Simulation summary

Q: What does LAK on r²SCAN geometries give for an O atom (bonded to 2 In and 1 Zn at 2.00 to 2.18 Å) in low-density a-InGaZnO4 (ρ = 5.24 g/cm³) (defect-free quenched configuration #2) (remark: such values missed their lab check; a learned potential made the glass)?
A: The C_Q(¹⁷O) is 5.09 MHz.